Simulation summary

Formula	System	Method	Remark	ν̃_harm [1/cm]
a-SiO₂ (4.1 OH/nm²)	band of the Si-O stretch of OH bonded to Hf and Si (mixed with the motion of the slab's own bonds; one mode per cell) at the reacting site before the step O-H* + (O)2HfCl2* → (O)3HfCl* + HCl (earlier: HfCl4 binds at O-H and loses Cl as HCl, then the grafted group loses Cl as HCl to another O-H), 1.5 nm² surface cell	rev-vdW-DF2	such values missed their lab check in r2SCAN+rVV10; one small patch, and a learned potential made the glass	780
clean Si(111)-2×2 with adatoms	band of the Si-Si stretch of SiH3 bonded to Si (mixed with the Si-Si stretch of SiH2 bonded to two Si; motion of the slab's own bonds; one mode per cell) at the reacting site after the step Si2H6(g) → Si2H5* + H* (at an adatom and the nearest rest atom (bare Si and bare Si)), 1.5 nm² cell	r²SCAN+rVV10	the product may have lower forms	400